Compound, Space group, System, Theory, Remark, Formation energy [eV]
SnGe5, Pmm2, "neutral Ge vacancy (site 7 of 7), 24-atom cell, Sn-rich", r2SCAN+SOC, doubtful: it includes the strain energy of another functional's geometry, 2.6
AlGaN₄Sc₂, Pm, "neutral Al-on-Sc antisite defect (site 1 of 2), relative to the pure elements, supercell of 32 atoms", HSE06, -, 0.7
O₂PbZr₂, I4/mmm, "neutral B interstitial, relative to the pure elements, supercell of 25 atoms", PET-OMAD-S (machine-learned potential), -, 1.1
BiCuPd₁₄, Amm2, "neutral missing Pd atom (site 3 of 7), relative to the pure elements, supercell of 32 atoms", AM05, doubtful: it includes the strain energy of another functional's geometry, 1.4
AlAu₂CaGa, P4/nmm, "neutral missing Ga atom, relative to the pure elements, supercell of 30 atoms", r2SCAN, doubtful, 1.3
Mg₂PdSr, Cmcm, "neutral H interstitial, relative to the pure elements, supercell of 32 atoms", PBEsol, -, -0.4
ordered RuGe₀.₅Sn₀.₅, P4/mmm, "neutral Sn-on-Ge antisite defect, relative to the pure elements, supercell of 32 atoms", PBEsol, -, 0.6
ordered In₀.₅Al₀.₅Sb, Pm, "neutral Al interstitial, relative to the pure elements, supercell of 48 atoms", PBEsol, doubtful, 1.7
CrMgO₇P₂, C2, "neutral missing O atom (site 3 of 4), relative to the pure elements, supercell of 33 atoms", r2SCAN, -, 4.6
Br₅Pb₂Rb, I4/mcm, "neutral missing Rb atom, relative to the pure elements, supercell of 32 atoms", PET-MAD-S 1.6+D3(BJ) (machine-learned potential), -, 4.3
NSbSr₂Zn, P2₁/m, "neutral Sb-on-Zn antisite defect, relative to the pure elements, supercell of 30 atoms", MACE-MPA-0 (machine-learned potential), -, 1.0
CdNa₂O₄Pb, P2/m, "neutral missing Na atom (site 2 of 2), relative to the pure elements, supercell of 32 atoms", HSE06, doubtful: it includes the strain energy of another functional's geometry, 4.4
IrPdSi, F4̄3m, "neutral Ir-on-Si antisite defect, relative to the pure elements, supercell of 48 atoms", PBEsol, -, 4.6
Sb2SSeTe, P1, "neutral S vacancy (site 1 of 3), 30-atom cell, from the pure elements", HSE06+D3(BJ), doubtful: it includes the strain energy of another functional's geometry, 1.8
Ge₄La₂Mn₃Zn, P4̄m2, "neutral missing La atom, relative to the pure elements, supercell of 30 atoms", r2SCAN, doubtful, 3.9
K2NaSbCl6, R3, "neutral K vacancy (site 1 of 2), 30-atom cell, from the pure elements", PBEsol, -, 4.1
Cd3HgTe4, P3m1, "neutral Cd vacancy (site 2 of 3), 32-atom cell, from the pure elements", HSE06, doubtful: it includes the strain energy of another functional's geometry, 3.3
Fe5GaGe2, I4/mmm, "neutral Fe vacancy (next to 8 Fe), 32-atom cell, from the pure elements", r2SCAN, doubtful: it includes the strain energy of another functional's geometry, 1.5
As₄Ga₆InSb₃, P1, "neutral missing Sb atom (site 1 of 3), relative to the pure elements, supercell of 28 atoms", r2SCAN, -, 2.8
Cd4Hg3SeTe6, P1, "neutral Te vacancy (site 3 of 6), 28-atom cell, from the pure elements", LDA, doubtful: it includes the strain energy of another functional's geometry, 3.1
Pt₄Si₃Sr₂, C2, "neutral Sr-on-Pt antisite defect (4-fold site), relative to the pure elements, supercell of 36 atoms", SCAN+rVV10, doubtful: it includes the strain energy of another functional's geometry, 2.1
LaScAl2, Fm-3m, "neutral Sc-on-Al antisite, 32-atom cell, from the pure elements", PBEsol, -, 0.8
AgPt₂Te₃, P3̄m1, "neutral Te interstitial, relative to the pure elements, supercell of 36 atoms", LDA, doubtful: it includes the strain energy of another functional's geometry, -0.5
ScZr2InN, P4/mmm, "neutral O interstitial, 30-atom cell, from the pure elements", r2SCAN+rVV10, -, -4.3